DFT results

Task: estimate the PBEsol result for LaPtSbO6 [P312].
Answer: computed VBM–CBM gap 2.3 eV

Task: estimate the GLLB-SC result for orthorhombic CBr₄ [Fdd2].
Answer: computed VBM–CBM gap 4.3 eV